r²SCAN predicts that hafnium platinum silicide (HfPtSi) (Pnma) has an Im ε_inter at ħω = 0.5 eV of 25, an Im ε_inter at ħω = 0.75 eV of 19, an Im ε_inter at ħω = 1 eV of 19, an Im ε_inter at ħω = 1.25 eV of 23, an Im ε_inter at ħω = 1.5 eV of 29 and an Im ε_inter at ħω = 2 eV of 23.
r²SCAN gives La₂Ni₃Zn₂ intermetallic (C2/m) an Im ε_inter at ħω = 3 eV of 12 and an Im ε_inter at ħω = 5 eV of 5.4.
r²SCAN predicts that TaNb₄Sn intermetallic (C2/m) has an Im ε_inter at ħω = 3 eV of 19 and an Im ε_inter at ħω = 5 eV of 15.
r²SCAN predicts that Fe3Co3Ga2 (Pmmm) has an Im ε_inter at ħω = 3 eV of 14 and an Im ε_inter at ħω = 5 eV of 6.9.
r²SCAN gives Nb₅Rh₄Pd intermetallic (P4/mmm) an Im ε_inter at ħω = 3 eV of 18 and an Im ε_inter at ħω = 5 eV of 14.
r²SCAN predicts that ScCu₅Au₆ intermetallic (Cmmm) has an Im ε_inter at ħω = 3 eV of 12 and an Im ε_inter at ħω = 5 eV of 5.7.
r²SCAN predicts that LaCu₂In₅ intermetallic (Immm) has an Im ε_inter at ħω = 0.5 eV of 71, an Im ε_inter at ħω = 0.75 eV of 60, an Im ε_inter at ħω = 1 eV of 50, an Im ε_inter at ħω = 1.25 eV of 48, an Im ε_inter at ħω = 1.5 eV of 38 and an Im ε_inter at ħω = 2 eV of 31.
r²SCAN gives Y₃Pd₂Ag₃ intermetallic (P-62m) an Im ε_inter at ħω = 3 eV of 7.8 and an Im ε_inter at ħω = 5 eV of 5.6.
r²SCAN predicts that L21 Ru₂CrSn has an Im ε_inter at ħω = 0.5 eV of 0.83, an Im ε_inter at ħω = 0.75 eV of 7.8, an Im ε_inter at ħω = 1 eV of 16, an Im ε_inter at ħω = 1.25 eV of 38, an Im ε_inter at ħω = 1.5 eV of 36 and an Im ε_inter at ħω = 2 eV of 38.
r²SCAN gives Zr₂RhGa₈ intermetallic (P4/mmm) an Im ε_inter at ħω = 0.5 eV of 52, an Im ε_inter at ħω = 0.75 eV of 48, an Im ε_inter at ħω = 1 eV of 39, an Im ε_inter at ħω = 1.25 eV of 34, an Im ε_inter at ħω = 1.5 eV of 23 and an Im ε_inter at ħω = 2 eV of 21.
r²SCAN gives V₁₃W₃ intermetallic (Amm2) an Im ε_inter at ħω = 3 eV of 20 and an Im ε_inter at ħω = 5 eV of 12.
r²SCAN gives yttrium copper indium germanide (Y₂Cu₄InGe₃) (P-4m2) an Im ε_inter at ħω = 0.5 eV of 44, an Im ε_inter at ħω = 0.75 eV of 40, an Im ε_inter at ħω = 1 eV of 24, an Im ε_inter at ħω = 1.25 eV of 17, an Im ε_inter at ħω = 1.5 eV of 15 and an Im ε_inter at ħω = 2 eV of 19.